Computed values

Cs₂MnNp₂S₆ [#12] was studied in r2SCAN+rVV10 shifted to the HSE06 gap, where its refractive index at 589 nm normal to the ab plane equals 2.18, its refractive index at 589 nm for light polarized at 33° to b equals 2.55 and its n(589 nm) at 33° from the a axis equals 2.73.